Simulation summary

Within DFT-PBE, a (0 0 1)-oriented surface of orthorhombic InS (5.9 Å thick film) is found to have a surface energy of 0.57 J/m2.
A (1 0 0)-oriented surface of W5Mo2 in Fmmm (6.4 Å thick film) was studied in DFT (r2SCAN) (remark: doubtful: it includes the strain energy of another functional's geometry), where its surface energy equals 3.97 J/m2.
The (11-20) surface of Ge2STe in R3m (4.0 Å film) was studied in DFT (LDA), where its surface energy equals 0.38 J/m2.
A (0 0 1)-oriented surface of AlSc2N3 in I4/mmm (19.6 Å thick film) was studied in DFT-PBEsol (remark: doubtful: it includes the strain energy of another functional's geometry), where its surface energy equals 1.19 J/m2.
The (110) surface of Fe3Co2Pt in P4/mmm (5.9 Å film) was studied in DFT-PBE, where its surface energy equals 2.22 J/m2.
Within SevenNet-l3i5 (machine-learned potential), the (0001) surface of Y2O3 in R-3c (12.7 Å film) is found to have a surface energy of 1.28 J/m2. Measurements on Y2O3 (cubic, Ia-3) find a mean surface energy of 1.66 J/m² (surface enthalpy).
A (1 1 0)-oriented surface of Ta2RuCo in P4/mmm (4.3 Å thick film) was studied in DFT (r2SCAN) (remark: doubtful: it includes the strain energy of another functional's geometry), where its surface energy equals 2.51 J/m2.
A (0 0 1)-oriented surface of Pb3SeTe2 in Immm (6.7 Å thick film) was studied in PET-OMAD-S (machine-learned potential), where its surface energy equals 0.50 J/m2.
Within DFT (LDA), a (0 0 1)-oriented surface of rock-salt YN (12.1 Å thick film) (remark: doubtful: it includes the strain energy of another functional's geometry) is found to have a surface energy of 1.26 J/m2.
Within MACE-MPA-0 (machine-learned potential), a (11-20)-oriented surface of EuGe2-type CaSi2 (7.7 Å thick film) is found to have a surface energy of 0.78 J/m2.
A (1 0 0)-oriented surface of α-cristobalite SiO2 in P43212 (7.5 Å thick film) was studied in MACE-MPA-0 (machine-learned potential), where its surface energy equals 0.52 J/m2. Experimentally, SiO2 (amorphous) has a mean surface energy of 0.27 J/m² (surface enthalpy).
A (11-20)-oriented surface of h-MgO in P63/mmc (8.7 Å thick film) was studied in DFT-PBEsol, where its surface energy equals 1.24 J/m2. As measured, MgO (Fm-3m) has a mean surface energy of 1 J/m² (298 K, in vacuum or inert gas).
A (0 0 1)-oriented surface of Hf2Au in I4/mmm (5.8 Å thick film) was studied in DFT (r2SCAN) (remark: doubtful: it includes the strain energy of another functional's geometry), where its surface energy equals 2.98 J/m2.
Within MACE-MPA-0 (machine-learned potential), a (0 0 1)-oriented surface of Ruddlesden-Popper Ba2PbO4 in I4/mmm (20.1 Å thick film) is found to have a surface energy of 0.57 J/m2.
Within PET-OMat-S (machine-learned potential), a (1 0 0)-oriented surface of HPbOBr in Pnma (3.6 Å thick film) is found to have a surface energy of 0.22 J/m2.
A (11-20)-oriented surface of Pb2SeTe in R-3m (6.6 Å thick film) was studied in PET-OMAD-S (machine-learned potential), where its surface energy equals 0.55 J/m2.
Within RPBE, a (1 0 0)-oriented surface of BaFe2S4 in I4/m (3.6 Å thick film) (remark: doubtful: it includes the strain energy of another functional's geometry) is found to have a surface energy of 0.06 J/m2.
A (11-20)-oriented surface of PdInSn in P3m1 (8.6 Å thick film) was studied in MACE-MPA-0 (machine-learned potential), where its surface energy equals 0.55 J/m2.
A (1 1 0)-oriented surface of HfZrCN in P4/mmm (9.2 Å thick film) was studied in PET-OMat-S (machine-learned potential), where its surface energy equals 1.30 J/m2.
A (1 0 0)-oriented surface of Co2CSe in Pmn21 (4.2 Å thick film) was studied in DFT-PBE, where its surface energy equals 1.13 J/m2.
A (1 0 0)-oriented surface of CoPdNi in I4mm (5.3 Å thick film) was studied in EAM (force field), where its surface energy equals 1.88 J/m2.
Within DFT (r2SCAN), a (0 1 0)-oriented surface of HfTiMo2C4 in C2/m (6.2 Å thick film) (remark: doubtful: it includes the strain energy of another functional's geometry) is found to have a surface energy of 3.10 J/m2.
Within MACE-MPA-0 (machine-learned potential), the (100) surface of CdHfAs2O8 in I-4m2 (6.9 Å film) is found to have a surface energy of 0.33 J/m2.
The (010) surface of TaVO5 in P21/m (7.4 Å film) was studied in DFT-PBEsol, where its surface energy equals 0.57 J/m2.